{"formula": "TiAl2S4", "sg": "P-3m1", "xc": "r2SCAN+rVV10", "shear modulus μ [GPa]": 22, "Young modulus [GPa]": 57}
{"formula": "Ti6Mg22O27", "sg": "P2/m", "xc": "r2SCAN meta-GGA", "shear modulus μ [GPa]": 136, "Young modulus [GPa]": 323}
{"formula": "NdGeSbO6", "sg": "P312", "xc": "r2SCAN meta-GGA", "shear modulus μ [GPa]": 74, "Young modulus [GPa]": 193}
{"formula": "Au4Ge3P5", "sg": "P1", "xc": "r2SCAN meta-GGA", "shear modulus μ [GPa]": 44, "Young modulus [GPa]": 114}
{"formula": "HgPd3", "sg": "I4/mmm", "xc": "r2SCAN meta-GGA", "shear modulus μ [GPa]": 41, "Young modulus [GPa]": 113}
{"formula": "WVC", "sg": "Pna2_1", "xc": "r2SCAN meta-GGA", "shear modulus μ [GPa]": 163, "Young modulus [GPa]": 415}
{"formula": "Zr3InC", "sg": "Pm-3m", "xc": "r2SCAN meta-GGA", "shear modulus μ [GPa]": 80.3, "Young modulus [GPa]": 202}
{"formula": "TiNb4S4", "sg": "P-1", "xc": "r2SCAN meta-GGA", "shear modulus μ [GPa]": 74, "Young modulus [GPa]": 187}